According to LAK + Boltzmann transport with a constant mean free path, PtY2 [Pnma] (r2SCAN cell and atomic positions, with c > a > b) (remark: the same calculation in r2SCAN missed its lab check; so anisotropic that a polycrystal's value can lie far from the mean) has an ordinary weak-field Hall coefficient at 295 K (negative if electron-like) (field along a) of -1.69 ×10⁻¹⁰ m³/C, an ordinary weak-field Hall coefficient at 295 K (negative if electron-like) (field along b) of -5.71 ×10⁻¹⁰ m³/C, an ordinary weak-field Hall coefficient at 295 K (negative if electron-like) (field along c) of 3.90 ×10⁻¹⁰ m³/C and an ordinary weak-field Hall coefficient at 295 K (negative if electron-like) (averaged over directions) of -1.17 ×10⁻¹⁰ m³/C.

According to LAK + Boltzmann transport with a constant relaxation time, AuSrSi3 [I4mm] (r²SCAN geometry) (remark: the same calculation in r2SCAN missed its lab check on Hall coefficients for a constant mean free path; so anisotropic that a polycrystal's value can lie far from the mean) has an ordinary weak-field Hall coefficient at 295 K (negative if electron-like) (field along a) of 5.43 ×10⁻¹⁰ m³/C, an ordinary weak-field Hall coefficient at 295 K (negative if electron-like) (field along c) of 6.04 ×10⁻¹⁰ m³/C and an ordinary weak-field Hall coefficient at 295 K (negative if electron-like) (averaged over directions) of 5.64 ×10⁻¹⁰ m³/C.

At the LAK + Boltzmann transport with a constant relaxation time level, Li2Ca2Ta3O10 [I4/mmm] (r2SCAN structure) (remark: the same calculation in r2SCAN missed its lab check on Hall coefficients for a constant mean free path; so anisotropic that a polycrystal's value can lie far from the mean; numerically unsure, as it hardly conducts in one direction) shows an ordinary weak-field Hall coefficient at 295 K (negative if electron-like) (field along a) of -0.262 ×10⁻¹⁰ m³/C, an ordinary weak-field Hall coefficient at 295 K (negative if electron-like) (field along c) of -13.8 ×10⁻¹⁰ m³/C and an ordinary weak-field Hall coefficient at 295 K (negative if electron-like) (averaged over directions) of -4.78 ×10⁻¹⁰ m³/C.

At the HSE06 + Boltzmann transport with a constant mean free path level, CuAl2-type dichromium boride (r²SCAN geometry) (remark: the same calculation in r2SCAN missed its lab check; the lattice has imaginary phonons at 295 K in one or more functionals; a component's sign depends on the scattering that is assumed; so anisotropic that a polycrystal's value can lie far from the mean) shows an ordinary weak-field Hall coefficient at 295 K (negative if electron-like) (field along a) of -3.74 ×10⁻¹⁰ m³/C, an ordinary weak-field Hall coefficient at 295 K (negative if electron-like) (field along c) of -3.30 ×10⁻¹⁰ m³/C and an ordinary weak-field Hall coefficient at 295 K (negative if electron-like) (averaged over directions) of -3.60 ×10⁻¹⁰ m³/C.

According to r2SCAN with spin–orbit coupling + Boltzmann transport with a constant relaxation time, Ga3Co [P42/mnm] (r²SCAN geometry) (remark: the same calculation in r2SCAN missed its lab check on Hall coefficients for a constant mean free path; the mean Hall coefficient's sign depends on the scattering that is assumed) has an ordinary weak-field Hall coefficient at 295 K (negative if electron-like) (field along a) of 0.574 ×10⁻¹⁰ m³/C, an ordinary weak-field Hall coefficient at 295 K (negative if electron-like) (field along c) of -12.6 ×10⁻¹⁰ m³/C and an ordinary weak-field Hall coefficient at 295 K (negative if electron-like) (averaged over directions) of -3.81 ×10⁻¹⁰ m³/C.

According to PBEsol + Boltzmann transport with a constant relaxation time, CaPdSn2 [Cmcm] (r2SCAN structure, axes a < c < b) (remark: the same calculation in r2SCAN missed its lab check on Hall coefficients for a constant mean free path; a component's sign depends on the scattering that is assumed) has an ordinary weak-field Hall coefficient at 295 K (negative if electron-like) (field along a) of 1.85 ×10⁻¹⁰ m³/C, an ordinary weak-field Hall coefficient at 295 K (negative if electron-like) (field along b) of 3.57 ×10⁻¹⁰ m³/C, an ordinary weak-field Hall coefficient at 295 K (negative if electron-like) (field along c) of 4.24 ×10⁻¹⁰ m³/C and an ordinary weak-field Hall coefficient at 295 K (negative if electron-like) (averaged over directions) of 3.22 ×10⁻¹⁰ m³/C.

According to PBEsol + Boltzmann transport with a constant mean free path, Pt2YSi [Pnma] (r2SCAN-relaxed structure, c < b < a) (remark: the same calculation in r2SCAN missed its lab check) has an ordinary weak-field Hall coefficient at 295 K (negative if electron-like) (field along a) of -3.57 ×10⁻¹⁰ m³/C, an ordinary weak-field Hall coefficient at 295 K (negative if electron-like) (field along b) of -6.45 ×10⁻¹⁰ m³/C, an ordinary weak-field Hall coefficient at 295 K (negative if electron-like) (field along c) of -4.91 ×10⁻¹⁰ m³/C and an ordinary weak-field Hall coefficient at 295 K (negative if electron-like) (averaged over directions) of -4.97 ×10⁻¹⁰ m³/C.

At the LAK + Boltzmann transport with a constant mean free path level, Ag2BiO3 [Pnna] (r2SCAN structure, axes a < b < c) (remark: the same calculation in r2SCAN missed its lab check; its Fermi surface is small, so slight doping could change this greatly; so anisotropic that a polycrystal's value can lie far from the mean) shows an ordinary weak-field Hall coefficient at 295 K (negative if electron-like) (field along a) of -480 ×10⁻¹⁰ m³/C, an ordinary weak-field Hall coefficient at 295 K (negative if electron-like) (field along b) of -275 ×10⁻¹⁰ m³/C, an ordinary weak-field Hall coefficient at 295 K (negative if electron-like) (field along c) of 283 ×10⁻¹⁰ m³/C and an ordinary weak-field Hall coefficient at 295 K (negative if electron-like) (averaged over directions) of -157 ×10⁻¹⁰ m³/C.

At the HSE06 + Boltzmann transport with a constant relaxation time level, In3Ni2 [P-3m1] (r²SCAN geometry) (remark: the same calculation in r2SCAN missed its lab check on Hall coefficients for a constant mean free path) shows an ordinary weak-field Hall coefficient at 295 K (negative if electron-like) (field along a) of 1.94 ×10⁻¹⁰ m³/C, an ordinary weak-field Hall coefficient at 295 K (negative if electron-like) (field along c) of 3.41 ×10⁻¹⁰ m³/C and an ordinary weak-field Hall coefficient at 295 K (negative if electron-like) (averaged over directions) of 2.43 ×10⁻¹⁰ m³/C.

According to r2SCAN with spin–orbit coupling + Boltzmann transport with a constant mean free path, Sn5Ba [P6/mmm] (r²SCAN geometry) (remark: the same calculation in r2SCAN missed its lab check; so anisotropic that a polycrystal's value can lie far from the mean) has an ordinary weak-field Hall coefficient at 295 K (negative if electron-like) (field along a) of 3.17 ×10⁻¹⁰ m³/C, an ordinary weak-field Hall coefficient at 295 K (negative if electron-like) (field along c) of 0.101 ×10⁻¹⁰ m³/C and an ordinary weak-field Hall coefficient at 295 K (negative if electron-like) (averaged over directions) of 2.14 ×10⁻¹⁰ m³/C.

According to HSE06 + Boltzmann transport with a constant mean free path, NiW2P3 [C2/m] (structure optimized with r2SCAN, axes chosen so that a > c > b) (remark: the same calculation in r2SCAN missed its lab check) has an ordinary weak-field Hall coefficient at 295 K (negative if electron-like) (averaged over directions) of 4.28 ×10⁻¹⁰ m³/C.

According to r2SCAN + Boltzmann transport with a constant relaxation time, Sn2GaNb5 [I4/mcm] (r²SCAN geometry) (remark: this method missed its lab check on Hall coefficients for a constant mean free path) has an ordinary weak-field Hall coefficient at 295 K (negative if electron-like) (field along a) of 2.31 ×10⁻¹⁰ m³/C, an ordinary weak-field Hall coefficient at 295 K (negative if electron-like) (field along c) of -17.5 ×10⁻¹⁰ m³/C and an ordinary weak-field Hall coefficient at 295 K (negative if electron-like) (averaged over directions) of -4.30 ×10⁻¹⁰ m³/C.

According to r2SCAN + Boltzmann transport with a constant relaxation time, SrAu3In3 [Pmmn] (r2SCAN structure, axes a < b < c) (remark: this method missed its lab check on Hall coefficients for a constant mean free path; a component's sign depends on the scattering that is assumed) has an ordinary weak-field Hall coefficient at 295 K (negative if electron-like) (field along a) of 4.31 ×10⁻¹⁰ m³/C, an ordinary weak-field Hall coefficient at 295 K (negative if electron-like) (field along b) of 1.24 ×10⁻¹⁰ m³/C, an ordinary weak-field Hall coefficient at 295 K (negative if electron-like) (field along c) of -0.183 ×10⁻¹⁰ m³/C and an ordinary weak-field Hall coefficient at 295 K (negative if electron-like) (averaged over directions) of 1.79 ×10⁻¹⁰ m³/C.

At the HSE06 + Boltzmann transport with a constant mean free path level, SnCu3 [P63/mmc] (r²SCAN geometry) (remark: the same calculation in r2SCAN missed its lab check) shows an ordinary weak-field Hall coefficient at 295 K (negative if electron-like) (field along a) of 1.46 ×10⁻¹⁰ m³/C, an ordinary weak-field Hall coefficient at 295 K (negative if electron-like) (field along c) of 2.03 ×10⁻¹⁰ m³/C and an ordinary weak-field Hall coefficient at 295 K (negative if electron-like) (averaged over directions) of 1.65 ×10⁻¹⁰ m³/C.

According to r2SCAN + Boltzmann transport with electron-phonon scattering, Nb3Rh [Pm-3n] (remark: this method missed its lab check on Hall coefficients for a constant mean free path) has an ordinary weak-field Hall coefficient at 295 K (negative if electron-like) of 0.839 ×10⁻¹⁰ m³/C and a phonon-limited Hall mobility at 295 K of 2.7 cm²/(V s).

According to r2SCAN with spin–orbit coupling + Boltzmann transport with a constant relaxation time, Hg2Ca3 [P4/mbm] (r²SCAN geometry) (remark: the same calculation in r2SCAN missed its lab check on Hall coefficients for a constant mean free path) has an ordinary weak-field Hall coefficient at 295 K (negative if electron-like) (field along a) of 0.199 ×10⁻¹⁰ m³/C, an ordinary weak-field Hall coefficient at 295 K (negative if electron-like) (field along c) of 11.1 ×10⁻¹⁰ m³/C and an ordinary weak-field Hall coefficient at 295 K (negative if electron-like) (averaged over directions) of 3.82 ×10⁻¹⁰ m³/C.

According to LAK + Boltzmann transport with a constant relaxation time, Cu2BaSb2 [P4/nmm] (r²SCAN geometry) (remark: the same calculation in r2SCAN missed its lab check on Hall coefficients for a constant mean free path; so anisotropic that a polycrystal's value can lie far from the mean) has an ordinary weak-field Hall coefficient at 295 K (negative if electron-like) (field along a) of 5.94 ×10⁻¹⁰ m³/C, an ordinary weak-field Hall coefficient at 295 K (negative if electron-like) (field along c) of 1.67 ×10⁻¹⁰ m³/C and an ordinary weak-field Hall coefficient at 295 K (negative if electron-like) (averaged over directions) of 4.52 ×10⁻¹⁰ m³/C.

At the r2SCAN with spin–orbit coupling + Boltzmann transport with a constant relaxation time level, AuLaGe [P63mc] (r²SCAN geometry) (remark: the same calculation in r2SCAN missed its lab check on Hall coefficients for a constant mean free path; the mean Hall coefficient's sign depends on the scattering that is assumed; so anisotropic that a polycrystal's value can lie far from the mean) shows an ordinary weak-field Hall coefficient at 295 K (negative if electron-like) (field along a) of 66.6 ×10⁻¹⁰ m³/C, an ordinary weak-field Hall coefficient at 295 K (negative if electron-like) (field along c) of 87.3 ×10⁻¹⁰ m³/C and an ordinary weak-field Hall coefficient at 295 K (negative if electron-like) (averaged over directions) of 73.5 ×10⁻¹⁰ m³/C.

At the r2SCAN with spin–orbit coupling + Boltzmann transport with a constant mean free path level, Cu3Au-type Cu3Pt (r²SCAN geometry) (remark: the same calculation in r2SCAN missed its lab check; the mean Hall coefficient's sign depends on the scattering that is assumed) shows an ordinary weak-field Hall coefficient at 295 K (negative if electron-like) of 0.425 ×10⁻¹⁰ m³/C.

According to r2SCAN + Boltzmann transport with a constant mean free path, InPtSc [P-62m] (r²SCAN geometry) (remark: this method missed its lab check; so anisotropic that a polycrystal's value can lie far from the mean) has an ordinary weak-field Hall coefficient at 295 K (negative if electron-like) (field along a) of 1.72 ×10⁻¹⁰ m³/C, an ordinary weak-field Hall coefficient at 295 K (negative if electron-like) (field along c) of 9.97 ×10⁻¹⁰ m³/C and an ordinary weak-field Hall coefficient at 295 K (negative if electron-like) (averaged over directions) of 4.47 ×10⁻¹⁰ m³/C.

According to r2SCAN with spin–orbit coupling + Boltzmann transport with a constant relaxation time, Be2Ta3 [P4/mbm] (r²SCAN geometry) (remark: the same calculation in r2SCAN missed its lab check on Hall coefficients for a constant mean free path) has an ordinary weak-field Hall coefficient at 295 K (negative if electron-like) (field along a) of 0.402 ×10⁻¹⁰ m³/C, an ordinary weak-field Hall coefficient at 295 K (negative if electron-like) (field along c) of 1.66 ×10⁻¹⁰ m³/C and an ordinary weak-field Hall coefficient at 295 K (negative if electron-like) (averaged over directions) of 0.820 ×10⁻¹⁰ m³/C.

At the LAK + Boltzmann transport with a constant relaxation time level, LuHCl [R-3m] (r²SCAN geometry) (remark: the same calculation in r2SCAN missed its lab check on Hall coefficients for a constant mean free path; without dispersion, so weakly bound layers or chains may lie too far apart; a component's sign depends on the scattering that is assumed; so anisotropic that a polycrystal's value can lie far from the mean) shows an ordinary weak-field Hall coefficient at 295 K (negative if electron-like) (field along a) of -40.9 ×10⁻¹⁰ m³/C, an ordinary weak-field Hall coefficient at 295 K (negative if electron-like) (field along c) of 64.2 ×10⁻¹⁰ m³/C and an ordinary weak-field Hall coefficient at 295 K (negative if electron-like) (averaged over directions) of -5.84 ×10⁻¹⁰ m³/C.

At the PBEsol + Boltzmann transport with a constant mean free path level, Pd2B [Pnnm] (r2SCAN-relaxed structure, c < a < b) (remark: the same calculation in r2SCAN missed its lab check; so anisotropic that a polycrystal's value can lie far from the mean) shows an ordinary weak-field Hall coefficient at 295 K (negative if electron-like) (field along a) of 2.13 ×10⁻¹⁰ m³/C, an ordinary weak-field Hall coefficient at 295 K (negative if electron-like) (field along b) of -0.993 ×10⁻¹⁰ m³/C, an ordinary weak-field Hall coefficient at 295 K (negative if electron-like) (field along c) of 1.09 ×10⁻¹⁰ m³/C and an ordinary weak-field Hall coefficient at 295 K (negative if electron-like) (averaged over directions) of 0.744 ×10⁻¹⁰ m³/C.

At the r2SCAN + Boltzmann transport with a constant mean free path level, Pd2YGe [Pnma] (r2SCAN-relaxed structure, c < b < a) (remark: this method missed its lab check; the bands' parts of the mean Hall coefficient nearly cancel, so unequal scattering could change even its sign; so anisotropic that a polycrystal's value can lie far from the mean) shows an ordinary weak-field Hall coefficient at 295 K (negative if electron-like) (field along a) of -1.80 ×10⁻¹⁰ m³/C, an ordinary weak-field Hall coefficient at 295 K (negative if electron-like) (field along b) of 3.29 ×10⁻¹⁰ m³/C, an ordinary weak-field Hall coefficient at 295 K (negative if electron-like) (field along c) of -11.6 ×10⁻¹⁰ m³/C and an ordinary weak-field Hall coefficient at 295 K (negative if electron-like) (averaged over directions) of -3.37 ×10⁻¹⁰ m³/C.